Sc2HfO5 in Cmcm, temperature: 300, mass of: Hf, mass: 45.0 / Boltzmann equation in r2SCAN, with Hf's mass set to 45 / mean lattice thermal conductivity at 300 K by the Boltzmann equation in r2SCAN, with one element's mass changed 15.23 W/(m K) / lattice thermal conductivity in its best direction at 300 K by the Boltzmann equation in r2SCAN, with one element's mass changed 17.20 W/(m K) / lattice thermal conductivity in its worst direction at 300 K by the Boltzmann equation in r2SCAN, with one element's mass changed 13.10 W/(m K) / ratio of the best direction's lattice thermal conductivity to the worst's at 300 K by the Boltzmann equation in r2SCAN, with one element's mass changed 1.31 / mean lattice thermal conductivity with one isotope of each element at 300 K by the Boltzmann equation in r2SCAN, with one element's mass changed 15.24 W/(m K) / mean width of the phonons, as a share of their frequency, at 300 K by the Boltzmann equation in r2SCAN, with one element's mass changed 1.40 %
ZnBeS2 in P-4m2, temperature: 300, grain: 20, mass of: Be, mass: 65.4 / Boltzmann equation in r2SCAN, with Be's mass set to 65.4 / mean lattice thermal conductivity at 300 K by the Boltzmann equation in r2SCAN, with one element's mass changed 25.57 W/(m K) / lattice thermal conductivity in its best direction at 300 K by the Boltzmann equation in r2SCAN, with one element's mass changed 26.80 W/(m K) / lattice thermal conductivity in its worst direction at 300 K by the Boltzmann equation in r2SCAN, with one element's mass changed 23.11 W/(m K) / ratio of the best direction's lattice thermal conductivity to the worst's at 300 K by the Boltzmann equation in r2SCAN, with one element's mass changed 1.16 / mean lattice thermal conductivity with one isotope of each element at 300 K by the Boltzmann equation in r2SCAN, with one element's mass changed 26.32 W/(m K) / mean width of the phonons, as a share of their frequency, at 300 K by the Boltzmann equation in r2SCAN, with one element's mass changed 1.26 %
BeGa2GeP4 in I-42m, temperature: 300, mass of: Be, mass: 65.4 / Boltzmann equation in r2SCAN+rVV10, with Be's mass set to 65.4 / mean lattice thermal conductivity at 300 K by the Boltzmann equation in r2SCAN, with one element's mass changed 64.23 W/(m K) / lattice thermal conductivity in its best direction at 300 K by the Boltzmann equation in r2SCAN, with one element's mass changed 64.51 W/(m K) / lattice thermal conductivity in its worst direction at 300 K by the Boltzmann equation in r2SCAN, with one element's mass changed 63.66 W/(m K) / ratio of the best direction's lattice thermal conductivity to the worst's at 300 K by the Boltzmann equation in r2SCAN, with one element's mass changed 1.01 / mean lattice thermal conductivity with one isotope of each element at 300 K by the Boltzmann equation in r2SCAN, with one element's mass changed 68.40 W/(m K) / mean width of the phonons, as a share of their frequency, at 300 K by the Boltzmann equation in r2SCAN, with one element's mass changed 0.53 %
Tm2CdO2Cl4 in P-3m1, temperature: 300, mass of: Cd, mass: 65.4 / Boltzmann equation in r2SCAN+D4, with Cd's mass set to 65.4 / mean lattice thermal conductivity at 300 K by the Boltzmann equation in r2SCAN, with one element's mass changed 7.25 W/(m K) / lattice thermal conductivity in its best direction at 300 K by the Boltzmann equation in r2SCAN, with one element's mass changed 10.68 W/(m K) / lattice thermal conductivity in its worst direction at 300 K by the Boltzmann equation in r2SCAN, with one element's mass changed 0.40 W/(m K) / ratio of the best direction's lattice thermal conductivity to the worst's at 300 K by the Boltzmann equation in r2SCAN, with one element's mass changed 26.86 / mean lattice thermal conductivity with one isotope of each element at 300 K by the Boltzmann equation in r2SCAN, with one element's mass changed 7.31 W/(m K) / mean width of the phonons, as a share of their frequency, at 300 K by the Boltzmann equation in r2SCAN, with one element's mass changed 2.00 %
BeAlAsTe in R3m, temperature: 300, mass of: Al, mass: 9.0 / Boltzmann equation in r2SCAN, with Al's mass set to 9 / mean lattice thermal conductivity at 300 K by the Boltzmann equation in r2SCAN, with one element's mass changed 64.26 W/(m K) / lattice thermal conductivity in its best direction at 300 K by the Boltzmann equation in r2SCAN, with one element's mass changed 72.35 W/(m K) / lattice thermal conductivity in its worst direction at 300 K by the Boltzmann equation in r2SCAN, with one element's mass changed 48.10 W/(m K) / ratio of the best direction's lattice thermal conductivity to the worst's at 300 K by the Boltzmann equation in r2SCAN, with one element's mass changed 1.50 / mean lattice thermal conductivity with one isotope of each element at 300 K by the Boltzmann equation in r2SCAN, with one element's mass changed 75.37 W/(m K) / mean width of the phonons, as a share of their frequency, at 300 K by the Boltzmann equation in r2SCAN, with one element's mass changed 0.28 %
AgCd2GaTe4 in I-42m, temperature: 300, mass of: Ag, mass: 197.0 / Boltzmann equation in r2SCAN+rVV10, with Ag's mass set to 197 / mean lattice thermal conductivity at 300 K by the Boltzmann equation in r2SCAN, with one element's mass changed 1.65 W/(m K) / lattice thermal conductivity in its best direction at 300 K by the Boltzmann equation in r2SCAN, with one element's mass changed 1.66 W/(m K) / lattice thermal conductivity in its worst direction at 300 K by the Boltzmann equation in r2SCAN, with one element's mass changed 1.64 W/(m K) / ratio of the best direction's lattice thermal conductivity to the worst's at 300 K by the Boltzmann equation in r2SCAN, with one element's mass changed 1.02 / mean lattice thermal conductivity with one isotope of each element at 300 K by the Boltzmann equation in r2SCAN, with one element's mass changed 1.66 W/(m K) / mean width of the phonons, as a share of their frequency, at 300 K by the Boltzmann equation in r2SCAN, with one element's mass changed 2.83 %
ZnAlAsSe in R3m, temperature: 300, grain: 20, mass of: Zn, mass: 9.0 / Boltzmann equation in r2SCAN+rVV10, with Zn's mass set to 9 / mean lattice thermal conductivity at 300 K by the Boltzmann equation in r2SCAN, with one element's mass changed 45.13 W/(m K) / lattice thermal conductivity in its best direction at 300 K by the Boltzmann equation in r2SCAN, with one element's mass changed 45.54 W/(m K) / lattice thermal conductivity in its worst direction at 300 K by the Boltzmann equation in r2SCAN, with one element's mass changed 44.32 W/(m K) / ratio of the best direction's lattice thermal conductivity to the worst's at 300 K by the Boltzmann equation in r2SCAN, with one element's mass changed 1.03 / mean lattice thermal conductivity with one isotope of each element at 300 K by the Boltzmann equation in r2SCAN, with one element's mass changed 48.93 W/(m K) / mean width of the phonons, as a share of their frequency, at 300 K by the Boltzmann equation in r2SCAN, with one element's mass changed 0.52 %
Be2SeS in P-4m2, temperature: 300, mass of: Be, mass: 3.0 / Boltzmann equation in r2SCAN+rVV10, with Be's mass set to 3 / mean lattice thermal conductivity at 300 K by the Boltzmann equation in r2SCAN, with one element's mass changed 116.65 W/(m K) / lattice thermal conductivity in its best direction at 300 K by the Boltzmann equation in r2SCAN, with one element's mass changed 129.83 W/(m K) / lattice thermal conductivity in its worst direction at 300 K by the Boltzmann equation in r2SCAN, with one element's mass changed 90.29 W/(m K) / ratio of the best direction's lattice thermal conductivity to the worst's at 300 K by the Boltzmann equation in r2SCAN, with one element's mass changed 1.44 / mean lattice thermal conductivity with one isotope of each element at 300 K by the Boltzmann equation in r2SCAN, with one element's mass changed 163.26 W/(m K) / mean width of the phonons, as a share of their frequency, at 300 K by the Boltzmann equation in r2SCAN, with one element's mass changed 0.27 %